Computed values

Task: estimate the DFT (PBEsol) result for GdSiO [C2/m] (uniaxial strain ε = +2% along [11-20]).
Answer: largest Si–ligand distance in the first coordination shell 2.416 angstrom and average strain perpendicular to the loading direction -0.537 %

Task: estimate the r2SCAN meta-GGA result for GaIr2Sc [Fm-3m] (under biaxial strain of +1% in the (110) plane).
Answer: wavenumber of the lowest-lying optical phonon at the Brillouin zone centre (negative if imaginary) 149.4 1/cm